At the r2SCAN+rVV10 level, C16H13BF2O3 in P-1, No. 2 shows an average C Bader charge of 0.13 e, an average H Bader charge of 0.07 e, an average B Bader charge of 2.48 e, an average O Bader charge of -1.28 e and an average F Bader charge of -0.86 e. According to r2SCAN, V6C3N in R3, No. 146 has an average V Bader charge of 1.22 e, an average C Bader charge of -1.87 e and an average N Bader charge of -1.75 e. According to r2SCAN, Ag9Ge2O11N in P1, No. 1 has an average Ag Bader charge of 0.61 e, an average Ge Bader charge of 2.41 e, an average N Bader charge of 0.88 e and an average O Bader charge of -1.02 e. At the r2SCAN level, OsCrRbO6 in P312, No. 149 shows an average Rb Bader charge of 0.92 e, an average Cr Bader charge of 1.98 e, an average Os Bader charge of 2.82 e and an average O Bader charge of -0.95 e. At the r2SCAN+rVV10 level, CaSb4Te7 in P-3m1, No. 164 shows an average Ca Bader charge of 1.43 e, an average Sb Bader charge of 0.64 e and an average Te Bader charge of -0.57 e. At the r2SCAN level, PbCl2-type ytterbium dihydride shows an average Yb Bader charge of 1.44 e and an average H Bader charge of -0.72 e. According to r2SCAN, InPdHf in P-62c, No. 190 has an average Hf Bader charge of 1.62 e, an average Pd Bader charge of -1.49 e and an average In Bader charge of -0.13 e. At the r2SCAN level, ordered SrMg0.75Zn0.25 in P4/mmm, No. 123 shows an average Sr Bader charge of 1.15 e, an average Mg Bader charge of -1.07 e and an average Zn Bader charge of -1.42 e. At the r2SCAN+rVV10 level, V2BaF12 in C2, No. 5 shows an average Ba Bader charge of 1.79 e, an average V Bader charge of 2.62 e and an average F Bader charge of -0.59 e. At the r2SCAN level, RhSrC2 in Amm2, No. 38 shows an average Sr Bader charge of 1.47 e, an average Rh Bader charge of -0.04 e and an average C Bader charge of -0.72 e. At the r2SCAN level, DyLiS2 in R-3m, No. 166 shows an average Li Bader charge of 0.91 e, an average Dy Bader charge of 1.95 e and an average S Bader charge of -1.43 e. According to r2SCAN, NbTa4S8 in P63/mmc, No. 194 has an average Ta Bader charge of 1.66 e, an average Nb Bader charge of 1.65 e and an average S Bader charge of -1.04 e.